Simulation summary

strontium zinc oxide (SrZnO<sub>2</sub>) (space group P4/mmm) by MACE-MPA-0 (machine-learned potential) → K<sub>0</sub> 107 GPa
Rb<sub>2</sub>TaNbO<sub>6</sub> (space group Fm-3m) by DFT-r2SCAN → K<sub>0</sub> 198 GPa